* a single Ti adatom on W(110) under 1.5% of biaxial compression: RPBE (remark: not checked against measurements) E_a for hopping along the fast-diffusion direction 0.457 eV
* a single Mn adatom on Pt(100): r²SCAN+rVV10 (remark: this method missed its lab check on barriers) E_a for hopping along the fast-diffusion direction 0.901 eV, energy barrier for the exchange mechanism with a surface atom 0.762 eV
* V/Cu(110) (single adatom): RPBE (remark: the same calculation in r2SCAN+rVV10 missed its lab check on barriers; the adatom is metastable, as it's lower once it enters or rearranges the surface) E_a for hopping along the fast-diffusion direction 0.158 eV, hopping barrier in the direction with the second-lowest diffusion barrier 1.314 eV, energy barrier for the exchange mechanism with a surface atom 0.207 eV
* a single Ge adatom on Si(111), with one F on each top Si atom: rev-vdW-DF2 (remark: the same calculation in r2SCAN+rVV10 missed its lab check on barriers; the adatom is metastable, as it's lower once it enters or rearranges the surface; an idealized termination) E_a for hopping along the fast-diffusion direction 0.161 eV
* individual In atom on an uncovered RuAl(110) substrate: r²SCAN+rVV10 (remark: this method missed its lab check on barriers; the program warned about an electronic state; the slab's magnetism may be an artefact) E_a for hopping along the fast-diffusion direction 0.379 eV, hopping barrier in the direction with the second-lowest diffusion barrier 0.670 eV
* single adsorbed Cr atom on θ-TaN(0001) bearing a full NH layer at the next N positions: rev-vdW-DF2 (remark: the same calculation in r2SCAN+rVV10 missed its lab check on barriers; an idealized termination) E_a for hopping along the fast-diffusion direction 1.285 eV
* Na/Al(100) (single adatom): r²SCAN+rVV10 (remark: this method missed its lab check on barriers) E_a for hopping along the fast-diffusion direction 0.139 eV
* isolated Ni adatom on Ru(0001) under 3% biaxial tensile strain: PBEsol (remark: not checked against measurements) E_a for hopping along the fast-diffusion direction 0.409 eV
* isolated Ti adatom on Ir(111) under 3% biaxial compressive strain: r²SCAN+rVV10 (remark: not checked against measurements) E_a for hopping along the fast-diffusion direction 0.350 eV
* a single Co adatom on Ta(110) with Zr in a quarter of its top layer: RPBE (remark: not checked against measurements; functionals disagree on its spin; the added element's arrangement is assumed) E_a for hopping along the fast-diffusion direction 1.009 eV
* individual In atom on an uncovered MgO(100) substrate: r²SCAN+rVV10 (remark: this method missed its lab check on barriers; the search for paths was incomplete) E_a for hopping along the fast-diffusion direction 0.042 eV
* a single Co adatom on diamond(111), with one H on each top C atom: rev-vdW-DF2 (remark: the same calculation in r2SCAN+rVV10 missed its lab check on barriers; it may desorb before it hops; it has partly or wholly broken a bond of the surface) E_a for hopping along the fast-diffusion direction 1.108 eV